First-principles data

compound; symmetry; theory; remark; result
Ta2PbO6; C2/c, monoclinic; r²SCAN; -; bulk modulus B0 119 GPa
RhHoO3; P2_1/m, monoclinic; r2SCAN+U; 4f moments left out; net spin moment 0.00 Bohr magnetons per atom